DFT results

Calculations on hexagonal Zn$_6$TiMg$_2$ (P6/mmm, #191) with r2SCAN yield a calculated band gap of 0.00 eV.
Calculations on rhombohedral CaSrAsI (R3m, #160) with r2SCAN yield a calculated band gap of 1.85 eV.